With RPBE at r2SCAN's lattice, we obtain for C on Si's site next to interstitial Li in alpha-quartz SiO2 (P3221) (charge 0, C1 symmetry, local vibrational mode: the highest of 3, mainly a stretch of O-C) (remark: its lab check passed, but had no case like this) a harmonic wavenumber of 1302 cm-1.
Calculations on N on O's site next to N on O's site in monoclinic ZrO2 (P21/c) (charge +3, at a 3-fold site of O, C1 symmetry, local vibrational mode: the only one, mainly a stretch of N-N) with HSE06 at r2SCAN's lattice (remark: its lab check passed, but had no case like this) yield a harmonic wavenumber of 1995 cm-1.
With r2SCAN+rVV10, we obtain for a gain peak (mostly the umbrella of CH3 bonded to Si) in the infrared difference spectrum (after less before, reacting groups only, field normal to the surface, 20 cm-1 line width) of the step O-H* + SiMe2(NMe2)2 → O-SiMe2(NMe2)* + HNMe2 on surface-hydroxylated α-Al$_{2}$O$_{3}$(0001) with bridge-bonded OH at an areal density of 15.3 nm⁻² (computational cell 1.4 nm² in area) (remark: such values missed their lab check in r2SCAN+rVV10; the product may have lower forms) a harmonic wavenumber of 1251 cm-1.
With ωB97X-D3(BJ), we obtain for gaseous CF3 (name: trifluoromethyl radical) a harmonic wavenumber (mode 1 of 6 in ascending order) of 507 cm-1, a harmonic wavenumber (mode 2 of 6 in ascending order) of 509 cm-1, a harmonic wavenumber (mode 3 of 6 in ascending order) of 704 cm-1, a harmonic wavenumber (mode 4 of 6 in ascending order) of 1098 cm-1, a harmonic wavenumber (mode 5 of 6 in ascending order) of 1273 cm-1 and a harmonic wavenumber (mode 6 of 6 in ascending order) of 1274 cm-1.